Simulation summary

| Formula | Symmetry | Theory | Result |
|---|---|---|---|
| cubic FeMn2Ti | F-43m, no. 216 | r2SCAN | local magnetic moment on Ti 0.18 μB; local magnetic moment on Fe 1.34 μB |
| monoclinic ordered ScHf0.25Zr0.75 | C2/m, no. 12 | r2SCAN | local magnetic moment on Hf 0.10 μB |
| U2PS | R-3m | r2SCAN | local magnetic moment on U 2.28 μB; local magnetic moment on P -0.08 μB; local magnetic moment on S -0.05 μB |
| cubic Pu2CeO4 | Fd-3m, no. 227 | r2SCAN+U | local magnetic moment on Ce 1.12 μB; local magnetic moment on O -0.04 μB |
| tetragonal In2ZnTi9 | P4/mmm, no. 123 | r2SCAN | local magnetic moment on Zn -0.05 μB; local magnetic moment on In -0.07 μB |
| MnRhSb | F-43m | r2SCAN | local magnetic moment on Mn 3.94 μB; local magnetic moment on Rh -0.10 μB; local magnetic moment on Sb -0.10 μB |
| Ba7Fe(BO3)6 | R-3 | r2SCAN+U | local magnetic moment on Fe 4.02 μB |
| tetragonal U2SbO2 | I4/mmm, no. 139 | r2SCAN | local magnetic moment on U 2.00 μB; local magnetic moment on Sb -0.10 μB; local magnetic moment on O -0.05 μB |
| rhombohedral Co7Fe2Sc3 | R-3m, no. 166 | r2SCAN | local magnetic moment on Fe 2.81 μB |
| cubic CrAmCmHfO6 | F-43m, no. 216 | r2SCAN+U | local magnetic moment on Cr 2.33 μB; local magnetic moment on Am -6.41 μB; μ_Cm 6.65 μB |
| Zn2NpO2(PO4)2 | C2/m | r2SCAN | local magnetic moment on Np 0.86 μB |
| Ni(UO2)2(PO4)2·12H2O | P-1 | r2SCAN+U+rVV10 | local magnetic moment on Ni 1.74 μB |
| tetragonal CoTi5As2 | I4/mcm, no. 140 | r2SCAN | local magnetic moment on Co 0.68 μB |
| Fe3Rh | Immm | r2SCAN | local magnetic moment on Rh 1.00 μB |
| monoclinic Mn3CrAs4 | P2/m, no. 10 | r2SCAN | local magnetic moment on Cr 3.12 μB |
| monoclinic CeCa2Br6 | C2/m, no. 12 | r2SCAN+rVV10 | local magnetic moment on Ce 1.56 μB |
| rhombohedral Rh2NiV | R-3m, no. 166 | r2SCAN | local magnetic moment on Ni 0.50 μB; local magnetic moment on Rh 0.14 μB |
| tetragonal MnKFr2F6 | I4/mmm, no. 139 | r2SCAN+U | local magnetic moment on Mn 3.31 μB |
| tetragonal Rh2YEuB2N2 | P4mm, no. 99 | r2SCAN | local magnetic moment on Eu 6.40 μB |
| cubic AuFe3N | Pm-3m, no. 221 | r2SCAN | local magnetic moment on Fe 2.58 μB; local magnetic moment on Au 0.08 μB; local magnetic moment on N 0.03 μB |
| monoclinic CsEuN3H6 | C2/c, no. 15 | r2SCAN | local magnetic moment on Eu 6.68 μB |
| tetragonal UFr4Se4 | I-42m, no. 121 | r2SCAN+rVV10 | local magnetic moment on U 1.83 μB; local magnetic moment on Se -0.04 μB |
| tetragonal HfNiAsO6 | P4_2nm, no. 102 | r2SCAN+U | local magnetic moment on Ni 1.18 μB |
| Ba3Fe2AlO9 | P-3m1 | r2SCAN+U | local magnetic moment on Fe 3.54 μB |